Simulation summary

Hg$_3$ZnS$_4$ (P$\bar{4}$3m, cubic)
functional: r2SCAN+rVV10
formation energy: -0.38 eV per atom

SiSe (C2/m, monoclinic)
functional: DFT (r2SCAN)
formation energy: -0.30 eV per atom

SrY$_8$Co$_4$ (I4/m, tetragonal)
functional: DFT (r2SCAN)
formation energy: 0.08 eV per atom

Ag$_3$SbTe$_4$ (I$\bar{4}$2m, tetragonal)
functional: r2SCAN+rVV10
formation energy: -0.01 eV per atom